| formula | system | functional | remark | result |
|---|---|---|---|---|
| CH<sub>3</sub>C(C)OH* → CH<sub>3</sub>C(C)O* + H* on Rh(111) | - | RPBE//rev-vdW-DF2 | - | activation barrier from the adsorbed reactant 0.50 eV |
| In-Ga-Zn oxide (amorphous, 10:1:1 metal atomic ratio) | In atom (bonded to 4 O; 3.06 Å from the defect) at an O vacancy (charge 0; the missing O was bonded to 3 In; nearest metals In at 1.8 Å, In at 2.3 Å, In at 2.3 Å, In at 3.1 Å and In at 3.6 Å) | LAK on r2SCAN geometries | such values missed their lab check, which had only other elements; a learned potential made the glass; it may ionize in a larger cell | quadrupole coupling C_Q of ¹¹⁵In 184 MHz |
| a-InGaZnO<sub>4</sub> at a low density of 4.75 g/cm³ | Zn atom (neighbours O at 1.91, 1.98, 1.99 and 2.06 Å; nearest metal Ga at 2.85 Å; 4.54 Å from the defect) at an O vacancy (charge +1; the missing O was bonded to 3 In and 1 Ga; nearest metals In at 2.3 Å, Ga at 2.3 Å, In at 2.4 Å, In at 2.5 Å and In at 3.6 Å) | r2SCAN | not checked against measurements; a learned potential made the glass; the isotropic part lacks core polarization; this form is never the stable one in HSE06 | isotropic ⁶⁷Zn hyperfine coupling 6.7 MHz; principal ⁶⁷Zn hyperfine value (smallest in size) 5.8 MHz; principal ⁶⁷Zn hyperfine value (middle in size) 6.2 MHz; principal ⁶⁷Zn hyperfine value (largest in size) 8.0 MHz |
| pair of neutral In and Hf atoms in vacuum | lowest-energy electronic solution found, vs. two non-interacting atoms | scalar-relativistic CCSD(T) | not checked against measurements; lacks spin-orbit coupling, which matters here; less sure, as one determinant describes the pair poorly | interaction energy (1.8 Å apart) 10.29 eV; interaction energy (2.2 Å apart) 0.898 eV |
| a-HfO<sub>2</sub> (6.7 OH/nm²) | reaction [C4H9O3P]H* + MoCl5 → [C4H9O3P]MoCl4* + HCl at a full inhibitor layer of butylphosphonic acid (bound by BuPO3H2 + OH* → PC4H10O3* + H2O; 3.3 per nm²), less one molecule per cell,, A = 1.19 nm² per cell | rev-vdW-DF2//r2SCAN+rVV10 | not checked against measurements; from a constrained structure, not a true saddle; one patch of a glass that a learned potential made; the true top may be higher | transition-state energy (relative to the separated reactants) 0.52 eV; activation barrier (from the adsorbed state) 1.70 eV |
| SiMe3(OMe) adsorbed on bare Ru(0001) | molecular adsorbate, areal density 0.99 nm⁻² | r2SCAN+rVV10 | - | net Bader charge on the adsorbate -0.02 e; work function change on adsorption -1.42 eV |
| amorphous In-Zn-O with In:Zn = 1:1 | O atom (bonded to 3 In and 1 Zn; 3.58 Å from the defect) at interstitial H (charge -1; as a hydroxyl; nearest metals In at 2.6 Å, In at 2.6 Å, Zn at 2.7 Å, In at 2.7 Å and In at 2.9 Å) | r2SCAN | not checked against measurements; a learned potential made the glass; it may ionize in a larger cell; metals trap two of the electrons, and in HSE06 such forms are almost never as stable as charge +1; without the cell's charged background, about 0.2 eV higher per unit of positive charge; with the core hole its sign may differ | initial-state O 1s binding-energy shift (relative to its element's mean in the defect-free film) 0.33 eV; initial-state O 1s binding-energy shift (relative to the same atom without the defect) -0.02 eV |
| gas-phase reaction Mo(NEtMe)5 → Mo(NHMe)(NEtMe)4 + C2H4 | - | PBE0-D3(BJ) | - | magnitude of the transition state's imaginary frequency 1073 cm-1; C-H distance in the transition state (breaking bond) 1.675 Å; N-C distance in the transition state (breaking bond) 1.565 Å; N-H distance in the transition state (forming bond) 1.150 Å |
| (2×1)-reconstructed Si<sub>0.5</sub>Ge<sub>0.5</sub>(100) with each dimer atom capped by a single H | Mo atom (in Cl2HMoO; bonded to O, H and 2 Cl, and to Ge of the surface) of reacted MoO2Cl2 (split into Cl2HMoO (with H from the slab, on Ge) and O (on Si)), surface coverage 0.82 nm⁻² | r2SCAN on r2SCAN+rVV10 geometries | one random arrangement of the alloy; other products may be lower; less sure, as electrons probably drifted into a level that the hole pulls down | Bader charge of Mo (with the core hole, counting its charge) 1.46 e; adsorbate's gain of Bader electrons with the core hole (which overstates the charge transfer) 0.72 |
| a-SiO<sub>2</sub> (4.1 OH/nm²) | reaction O-H* + Ru(tmm)(CO)3 → O-Ru(CO)3(tmm·H)* (Ru(tmm)(CO)3 = tricarbonyl(trimethylenemethane)ruthenium) at a full inhibitor layer of 1,2,4-triazole (bound by triazole + OH* → C2H2N3* + H2O; 3.4 per nm²), less one molecule per cell,, 1.45 nm² periodic slab, gas held at 10 Pa | transition-state theory on HSE06-D3(BJ)//r2SCAN+rVV10 | not checked against measurements; one patch of a glass that a learned potential made; the product can fall back, so it assumes a further step that takes 1 s; the slab has a lower form; with estimated vibrations | log10 of the net rate per site in s⁻¹, ignoring competing reactions (150 °C) -12.8; log10 of the net rate per site in s⁻¹, ignoring competing reactions (250 °C) -12.9; log10 of the net rate per site in s⁻¹, ignoring competing reactions (350 °C) -13.2 |
| pair of neutral Cs and Lu atoms in vacuum | energy: CM frame, scattering: classical, potential: repulsive part, state: lowest found | scalar-relativistic CCSD(T) | not checked against measurements; less sure, as one determinant describes the pair poorly | momentum-transfer cross section (at 100 eV) 6.02 Å²; momentum-transfer cross section (at 300 eV) 3.75 Å²; momentum-transfer cross section (at 1000 eV) 2.10 Å² |
| the reaction SiBr2N(CH3)2* → SiBrN(CH3)2* + Br* on Si-terminated Mo3Si(110) | - | optB88-vdW//rev-vdW-DF2 | not checked against measurements | reaction energy (each species adsorbed separately) -0.10 eV |
| gaseous VH2 | name: vanadium dihydride | ωB97M-V//ωB97X-D3(BJ) | not checked against measurements; spin-contaminated | vertical ionization energy 8.27 eV |
| acetone adsorbed on bare Mo(110) | molecular adsorbate, areal density 0.89 nm⁻² | rev-vdW-DF2 | - | shortest bond from adsorbate C to surface Mo 2.19 Å |
| one N atom replacing one O atom in amorphous In-Ga-Zn oxide (In:Ga:Zn atomic ratio 2:1:3) | Fermi level at the conduction band edge, reference states ½N<sub>2</sub> and ½O<sub>2</sub>, oxygen site with original nearest neighbors Ga (1.87 Å) and Zn (1.97, 2.02, 2.20 Å) | HISS | a learned potential made the glass; not checked against measurements, and a related check on crystals missed; a single hole may be bound too weakly; one site in one model | formation energy (charge 0) 4.98 eV |
| CH<sub>2</sub>F<sub>2</sub> on 1 ML H-capped Si(111) (one H atop each top Si) | molecular adsorbate, areal density 0.87 nm⁻² | RPBE-D3//r2SCAN+rVV10 | not checked against measurements | adsorption energy (negative if bound) -0.12 eV |